Computed values

Within DFT-r2SCAN, Cs5AuO2Te (P4/mmm) (-0.75% uniaxial strain along [001]) is found to have a volume of 39.2 Å³ per atom. Pd$_8$Zn$_2$P (palladium zinc phosphide) (C2/m) was studied in PET-OMat-S (machine-learned potential), where its volume equals 15.1 Å³ per atom. V4Mo3Ir (P4/mmm) was studied in DFT-PBEsol (remark: doubtful: two programs disagree under PBEsol), where its refractive index at 589 nm equals 3.204, its extinction coefficient at 589 nm equals 3.845 and its extinction coefficient at 193 nm equals 2.545. Within DFT (LDA), K$_2$ZrTaC$_6$ (potassium zirconium tantalum carbide) (Fm$\bar{3}$m) is found to have a volume of 15.8 Å³ per atom.